DFT results

formula, symmetry, system, functional, remark, result
wurtzite GaN, P63mc, "Sr on Ga's site, net spin 1 μB at charge 0 and 0 μB at charge -1", DFT (r2SCAN), -, mass-weighted displacement ΔQ between the charge states (0/-1) 2.10 amu^½ Å; largest displacement of an atom between the charge states (0/-1) 0.15 Å
monoclinic HfO2, P21/c, "Ti on Hf's site, net spin 1 μB at charge +1 and 0 μB at charge 0", DD-r²SCAN, -, mass-weighted displacement ΔQ between the charge states (+1/0) 3.05 amu^½ Å; largest displacement of an atom between the charge states (+1/0) 0.23 Å
β-Si3N4, P63/m, "Si on N's site next to a vacancy of N, on the N site with 3 Si neighbours at a mean 1.73 Å and the N site with 3 Si neighbours at a mean 1.74 Å, net spin 0 μB at charge +2 and 1 μB at charge +1, in a metastable form at charge +1", DD-r²SCAN, -, mass-weighted displacement ΔQ between the charge states (+2/+1) 2.07 amu^½ Å; largest displacement of an atom between the charge states (+2/+1) 0.23 Å
alpha-quartz SiO2, -, "silicon-site vacancy, spin state with total moment 1 μB for defect charge -1 and 0 μB for defect charge -2, metastable form of the defect at charge -1", DD-r²SCAN, one charge is never the lowest (negative U), mass-weighted displacement ΔQ between the charge states (-1/-2) 2.34 amu^½ Å; largest displacement of an atom between the charge states (-1/-2) 0.26 Å
diamond cubic Si, -, "vacancy, total magnetic moment 0 μB for q = +2 and 1 μB for q = +1", DFT (r2SCAN), "one charge would lose its carrier to a band; may be wrong, to judge by measurements", mass-weighted displacement ΔQ between the charge states (+2/+1) 1.59 amu^½ Å; largest displacement of an atom between the charge states (+2/+1) 0.13 Å
4H-SiC, -, "carbon self-interstitial, spin state with total moment 2 μB for defect charge 0 and 1 μB for defect charge -1, metastable form of the defect at charge -1", hybrid DFT (HSE06), the spin is unsure, mass-weighted displacement ΔQ between the charge states (0/-1) 0.67 amu^½ Å; largest displacement of an atom between the charge states (0/-1) 0.07 Å